We ran HISS on TaW₄Ru₄ (I4/mmm, no. 139) and found that its theoretical electronic band gap is 0.00 eV. We ran LDA on IrRu₃Ge₄ (R3, no. 146) and found that its theoretical electronic band gap is 0.00 eV.